{"compound": "MgF2(110) surface", "system": "ligand transfer F* + Al(C2H5)3 → C2H5* + AlF(C2H5)2, which hands C2H5 to a top Mg atom (originally bonded to 5 F), in-plane supercell area: 1.58 nm2", "method": "ωB97M-V//r²SCAN+rVV10", "remark": "r2SCAN+rVV10 missed its lab check on barriers; a higher saddle may lie on the way; a lower path may exist", "activation energy from the adsorbed state [eV]": 1.28, "apparent activation barrier relative to the separated reactants [eV]": -0.55, "activation energy of the reverse reaction, measured from the adsorbed products [eV]": 0.56, "overall barrier including desorption (largest rise from any state to a later one) [eV]": 3.47}
{"compound": "Ta2N", "space_group": "P-31m", "system": "Sc migration by the vacancy mechanism, on Ta's site, paired with a vacancy of Ta", "method": "optB86b-vdW on r²SCAN geometries", "remark": "not checked against measurements; activation energies built on it missed their lab check", "migration barrier within the (001) plane [eV]": 3.63, "upper bound on the migration barrier for three-dimensional diffusion [eV]": 4.27, "E_saddle,max (solute hops) − E_min (solute–vacancy pair) [eV]": 2.60}
{"compound": "(B_Mg)_2(V_Mg)_1 in rock-salt MgO, 16-f.u. cell", "system": "lowest arrangement found, stress-free, space group Fmm2, pseudocubic axes a ≤ b ≤ c, single domain at 0 K and fixed strain", "method": "r²SCAN+rVV10 with PBEsol's Born charges and ε∞", "remark": "this method missed its lab check; r2SCAN+rVV10 misses the rise in permittivity seen in real (Be,Mg)O films", "minimum eigenvalue of the total (electronic + ionic) dielectric tensor": 8.14, "intermediate principal component of the diagonalized static dielectric tensor": 8.62, "maximum principal static relative permittivity": 11.3}
{"compound": "clean (-111) face of HfO2 in the monoclinic phase", "system": "Si atom (in C3H9Si; bonded to 3 C, and to O of the surface) of reacted SiMe3F (split into C3H9Si (on O) and F (on Hf)), adsorption density 0.76 nm⁻²", "method": "r²SCAN ΔSCF on r²SCAN+rVV10 geometries", "remark": "not checked against measurements; other products may be lower", "core-level Si 2p3/2 binding-energy shift (relative to Si bonded to F and 3 C in gaseous SiMe3F) [eV]": -0.96, "initial-state part of the Si 2p3/2 shift (relative to Si bonded to F and 3 C in gaseous SiMe3F) [eV]": 0.37, "final-state (screening) part of the Si 2p3/2 shift (relative to Si bonded to F and 3 C in gaseous SiMe3F) [eV]": -1.33}
{"compound": "zircon-type hafnium(IV) silicate", "system": "Sn_Hf, spin magnetic moments of 1 and 0 μB in charge states +1 and 0, respectively", "method": "DD-r²SCAN", "(+1/0) defect level above the top of the valence band [eV]": 0.76, "(+1/0) defect level below the bottom of the conduction band [eV]": 7.83}
{"compound": "amorphous SiO2 with 4.1 OH/nm²", "system": "band of the bend of OH bonded to Si (the 2nd highest in wavenumber of 3 such; one mode per cell) at the reacting site before the step O-H* + SiMe3(NC4H8) → O-SiMe2(NC4H8)* + CH4, slab model with a cell area of 1.5 nm²", "method": "rev-vdW-DF2", "remark": "not checked against measurements; one small patch, and a learned potential made the glass", "per-cell infrared absorption intensity for light polarized normal to the surface [km/mol]": 0.0}
{"compound": "NiGe (nickel monogermanide)", "space_group": "Pnma", "system": "MnP structure with b < a < c, sheared on the (101) plane in the [010] direction, remaining stresses relaxed to zero", "method": "DFT (PBEsol)", "remark": "the same calculation in r2SCAN missed its lab check; the functionals may not fail in the same way", "τ_ideal (true shear stress, first peak) [GPa]": 7.85}
{"compound": "4H-carborundum", "system": "Ga_Si–Ga_Si, most stable geometry for each charge state", "method": "hybrid DFT (HSE06)", "remark": "the pair may not be bound; not checked against measurements", "variation in defect formation energy with Fermi level at the top of the valence band, charge state -2, isotropic volume change of -1.5% [meV]": 207, "variation in defect formation energy with Fermi level at the top of the valence band, charge state -2, isotropic volume change of +1.5% [meV]": -205, "strain-induced shift in formation energy under -2% in-plane biaxial strain on (001), q = -2, E_F = E_VBM [meV]": 338, "strain-induced shift in formation energy under +2% in-plane biaxial strain on (001), q = -2, E_F = E_VBM [meV]": -677, "formation energy at -1% strain under [100] uniaxial stress relative to the unstrained crystal, charge state -2, energetically most favourable orientation, Fermi level at the valence band maximum [meV]": -43, "formation energy at +1% strain under [100] uniaxial stress relative to the unstrained crystal, charge state -2, energetically most favourable orientation, Fermi level at the valence band maximum [meV]": -174}
{"compound": "HCl* → Cl* + H* step on Si-terminated NiSi2(111) carrying a preadsorbed chlorine density of 9.5 per nm²", "system": "periodic surface cell of 1.15 square nanometres", "method": "harmonic transition-state theory on optB88-vdW//rev-vdW-DF2", "remark": "the same calculation in rev-vdW-DF2 missed its lab check on clean surfaces' barriers; the surface itself rearranges; the layer rearranges into a higher form than its reference, and a lower one may exist", "200 °C forward rate constant, log10(k/s⁻¹)": -1.5, "300 °C forward rate constant, log10(k/s⁻¹)": 0.8, "400 °C forward rate constant, log10(k/s⁻¹)": 2.4, "log10(k_rev/s⁻¹) at 300 °C, per site at unit coverages": 1.7, "log₁₀ of the reaction probability per gas-surface collision at 300 °C, without blocking by the layer": -11.3}
{"compound": "Al7BN8", "space_group": "Cm", "system": "Nb_B, chemically ordered alloy", "method": "r²SCAN with HSE06 band edges", "remark": "such peaks were too low in GaN", "emission maximum assuming radiative hole capture by a center of charge +1 [eV]": 1.83}
{"compound": "c-Si (Fd-3m) at a substitutional Mg doping level of 7.7×10²⁰ cm⁻³ (atomic fraction 1.56%)", "system": "regularly spaced neutral dopants, constrained to the pristine r2SCAN cell, no SO coupling", "method": "LAK on r²SCAN geometries", "remark": "not checked against measurements; a negative gap means that bands overlap; its carriers are neither clearly free nor bound", "calculated lowest unoccupied minus highest occupied band energy in the doped supercell over the k-point set [eV]": -0.281}
{"compound": "β-Si3N4(0001) with surface densities of 6.0 nm⁻² for NH2 and 6.0 nm⁻² for NH", "system": "band of the N-H stretch of weakly hydrogen-bonded NH2 bonded to Hf and Si (mixed with the antisymmetric N-H stretch of hydrogen-bonded NH2 bonded to Hf and Si; the higher in wavenumber of 2 such; one mode per cell) at the reacting site after the step N-H* + HfI4 → N-HfI3* + HI, slab model with a cell area of 1.5 nm²", "method": "DFT (PBEsol)", "remark": "the product may have lower forms", "bond length averaged over the stretching bonds [Å]": 1.028}
{"compound": "hydroxylated α-Al2O3 (0001) with a bridging OH density of 15.3 nm⁻²", "system": "reaction O-H* + YCp3 → O-Y(C5H5)2* + CpH (first ligand exchange), computational cell spanning 1.37 nm^2", "method": "RPBE//r²SCAN+rVV10", "remark": "not checked against measurements", "reaction energy from separated reactants to separated products [eV]": 0.47, "energy of reaction ΔE_r at the most favourable site studied (reactants and products both separated) [eV]": 0.27, "E(adsorbed products before desorption) − E(separated reactants) [eV]": 0.76, "energy cost of releasing the product molecule from the surface into the gas phase [eV]": -0.29}
{"compound": "Mo interstitial inside the layer of free-standing monolayer 2H-WS2", "method": "r²SCAN+rVV10", "lowest-energy charge state for a mid-gap Fermi level [e]": 0.00}
{"compound": "a-InGaO (In:Ga = 1:2)", "system": "O atom (neighbours In at 2.10 Å (which has 5 O), In at 2.15 Å (5 O), In at 2.16 Å (6 O); 2.56 Å from the defect) at interstitial H (charge -1; as H on metal; nearest metals In at 1.8 Å, Ga at 2.3 Å, Ga at 2.5 Å, In at 3.0 Å and In at 3.1 Å)", "method": "HSE06 ΔSCF on r²SCAN geometries", "remark": "not checked against measurements; a learned potential made the glass; usually not the lowest form at this charge; without the cell's charged background, about 0.2 eV higher per unit of positive charge", "O 1s core-level shift (CLS) from the mean O binding energy in the pristine film [eV]": -1.24}
{"compound": "HfF4(100)", "system": "ligand transfer F* + HBr → Br* + HF, which hands Br to a top Hf atom (originally bonded to 6 F), 1.52 nm² cell", "method": "r²SCAN+rVV10", "length of the Br–Hf bond formed in the reaction, in the product geometry [Å]": 2.45}
{"compound": "wurtzite GaN with 12.5% Li and 12.5% P on the cation sublattice", "system": "zero stress, single Ga36Li6P6N48 SQS, homogeneous polarization switching via the nonpolar h-BN-like phase", "method": "r²SCAN+rVV10", "remark": "not checked against measurements", "energy barrier for polarization reversal [meV per formula unit]": 357.7, "energy difference between the reversed and initial states at fixed dopant positions [meV per formula unit]": 41.3}
{"compound": "lanthanum and silicon co-doped monoclinic HfO2 (P21/c) on 12.5% and 6.25% of cation sites respectively, with 3.12% of O sites vacant for charge compensation", "system": "0 GPa, Hf26La4Si2O62 quasirandom supercell, single configuration", "method": "DFT (r2SCAN)", "remark": "not checked against measurements; a more distorted form of the stress-free monoclinic phase is lower", "average high-frequency dielectric constant ε_∞": 4.37}
{"compound": "polar orthorhombic (Pca21) Hf0.75Zr0.25O2 with Gd on 6.25% of the cation sites and compensating vacancies on 1.56% of the O sites", "system": "stress-free, one quasi-random Hf23Zr7Gd2O63 cell, uniform polarization reversal through the tetragonal structure", "method": "r²SCAN+rVV10", "remark": "the tetragonal structure is distorted", "mean distance moved by the anions relative to the cations [Å]": 0.537, "effective charge of an anion over its travel [e]": -1.95}
{"compound": "bare ruthenium (0001) substrate", "system": "band of the skeletal bend at Si bonded to three C and three Ru (mixed with the symmetric Ru-Si stretch of Si bonded to three C and three Ru; Ru-C stretch of CH3 bonded to Ru and Si; one mode per cell) at the reacting site after the step SiHMe3 → SiMe3* + H*, slab model with a cell area of 1.0 nm²", "method": "DFT (PBEsol)", "remark": "not checked against measurements; the product may have lower forms", "per-cell infrared absorption intensity for light polarized normal to the surface [km/mol]": 4.3}
{"compound": "wurtzite gallium mononitride", "system": "Zn_Ga–Cd_Ga, most stable geometry for each charge state", "method": "hybrid DFT (HSE06)", "remark": "not checked against measurements", "change in defect formation energy at -1.5% volumetric strain under hydrostatic deformation, charge state 0 [meV]": 189, "change in defect formation energy at +1.5% volumetric strain under hydrostatic deformation, charge state 0 [meV]": -188, "change in defect formation energy at -2% biaxial strain in the (001) plane for charge state 0 [meV]": 205, "change in defect formation energy at +2% biaxial strain in the (001) plane for charge state 0 [meV]": -291, "change in defect formation energy at -1% strain under uniaxial stress along [100] for charge state 0, most favorable orientation [meV]": 22, "change in defect formation energy at +1% strain under uniaxial stress along [100] for charge state 0, most favorable orientation [meV]": -61}
{"compound": "rhombohedral LaAlO3", "space_group": "R-3c", "system": "Cu on Al's site, net spin 1 μB at charge +1 and 2 μB at charge 0", "method": "HISS", "ΔQ (+1/0) [amu^½ Å]": 1.72, "maximum displacement of any atom between the q = +1 and q = 0 geometries [Å]": 0.10}
{"compound": "amorphous InGaZnO4 with 6.9 OH groups/nm²", "system": "In atom (in ClHInO; bonded to O and Cl, and to 3 O of the surface) of the adsorbed product of the step O-InCl2* + H2O → O-InCl(OH)* + HCl (earlier: InCl3 monomer binds at O-H and loses Cl as HCl), adsorption density 0.86 nm⁻²", "method": "HSE06 ΔSCF on r²SCAN+rVV10 geometries", "remark": "its lab check passed, but had no case like this; one small patch, and a learned potential made the glass; the surface is metastable, as it has a lower form; the product may have lower forms", "indium 3d5/2 core-electron binding energy shift (ΔCEBE) from the same level in the substrate [eV]": 0.94}
{"compound": "bare NiAl (110) substrate", "system": "C atom (bonded to 3 H and N; C-N 1.45 Å; one of 2 alike) of intact adsorbed Ti(NMe2)4, adsorption density 1.08 nm⁻²", "method": "RPBE ΔSCF on r²SCAN+rVV10 geometries", "remark": "not checked against measurements; the hole is probably overscreened in this small cell; a charge-transfer final state, so the main line may lie higher", "core-level C 1s binding-energy shift (relative to C bonded to 3 H and N in gaseous Ti(NMe2)4, a mean over 8 such atoms, after adding the adsorbate-free surface's work function) [eV]": 0.24}
{"compound": "Ca-substituted polar orthorhombic Hf0.5Zr0.5O2 with Ca on 6.25% of cation sites and 3.12% of the O sites vacant to compensate it", "system": "ε = 0% (biaxial), (111) film, Hf15Zr15Ca2O62 SQS supercell, uniform P reversal, oxygen moving across the cation planes via a Pbcm structure", "method": "DFT (PBEsol)", "remark": "not checked against measurements", "energy barrier for polarization reversal [meV per formula unit]": 144.3, "energy difference between the reversed and initial states at fixed dopant positions [meV per formula unit]": 1.0, "half the switched polarization along c [μC cm⁻²]": 63.9}
{"compound": "gaseous ZrF(OH)", "system": "name: fluoro(hydroxo)zirconium", "method": "binary-encounter-Bethe (BEB) theory on G0W0 levels//ωB97X-D3(BJ)", "remark": "not checked against measurements; a ground state's spin is unsure", "total electron ionization cross section at 8 eV [Å²]": 0.368, "total electron ionization cross section at 10 eV [Å²]": 1.08, "total electron ionization cross section at 12 eV [Å²]": 1.67, "total electron ionization cross section at 15 eV [Å²]": 2.70, "total electron ionization cross section at 20 eV [Å²]": 4.43, "total electron ionization cross section at 30 eV [Å²]": 6.56}
{"compound": "Al(C2H5)3 adsorbed on Al-terminated γ-TiAl(110) precovered with 17.5 F per nm²", "system": "1.37 nm² cell", "method": "optB88-vdW//rev-vdW-DF2", "remark": "the same calculation in rev-vdW-DF2 missed its lab check on clean surfaces; the surface itself rearranges; the layer has a lower arrangement that the search missed; the search may have missed a lower arrangement of the layer; may include a further rebuilding of the surface", "E_ad (negative = bound) [eV]": -1.43}
{"compound": "bond-breaking step that turns adsorbed CH3CH2CH3 into adsorbed CH3CHCH3 plus hydrogen adatom on Si/Ti-terminated Ti5Si3(0001)", "method": "optB88-vdW//rev-vdW-DF2", "remark": "the same calculation in rev-vdW-DF2 missed its lab check; the program warned about an electronic state", "E_a from the adsorbed reactant [eV]": 0.43, "transition-state energy referenced to the vapor-phase reactant [eV]": -0.08}
{"compound": "Al3Ti (titanium trialuminide)", "space_group": "I4/mmm", "system": "free-standing 1.13 nm thick (101) film, D0₂₂ structure, 13 atomic layers, Al-terminated on both faces with the cut 0.87 Å above the next Al layer", "method": "DFT (r2SCAN)", "geometry-optimised interlayer separation (layers 1 and 2 from the top) [Å]": 0.717, "geometry-optimised interlayer separation (layers 2 and 3 from the top) [Å]": 0.845, "geometry-optimised interlayer separation (layers 3 and 4 from the top) [Å]": 0.945}
{"compound": "O-precovered Ir(211) (9.1 O per nm²) with adsorbed O2", "system": "periodic surface cell of 1.09 square nanometres", "method": "rev-vdW-DF2", "remark": "the layer rearranges into a higher form than its reference, and a lower one may exist; the layer has a lower arrangement that the search missed; the search may have missed a lower arrangement of the layer", "shortest O–Ir bond length between adsorbate and surface [Å]": 1.99, "O–O bond length in the adsorbate [Å]": 1.40}
{"compound": "amorphous ZnSnO3", "system": "reaction Zn-O + H2 → Zn-H + H-O of one molecule with one Zn-O bond, at one 2 Å bond picked for a low transition state, with the attacked Zn bonded to 4 O, and the leaving O to 1 Zn and 2 Sn at angles of 102° and 117° to the bond", "method": "r²SCAN on r²SCAN+rVV10 geometries", "remark": "not checked against measurements; a learned potential made the glass; other bonds change too; the search is unsure in glasses with a metal", "insertion energy of the intact molecule from the gas phase to a site beside the bond in the empty glass [eV]": 0.67}
{"compound": "a-GaZnO (Ga:Zn = 2:1)", "system": "Ga atom (bonded to 4 O; 3.08 Å from the defect) at interstitial H (charge -1; as H on metal; nearest metals Ga at 1.5 Å, Ga at 2.6 Å, Ga at 2.8 Å, Ga at 3.1 Å and Zn at 3.1 Å)", "method": "DFT (r2SCAN)", "remark": "such values missed their lab check; a learned potential made the glass; usually not the lowest form at this charge; includes a lasting rearrangement of the glass", "quadrupole interaction constant C_Q of the ⁷¹Ga nucleus [MHz]": -12.3, "asymmetry η_Q of the quadrupole coupling tensor": 0.53}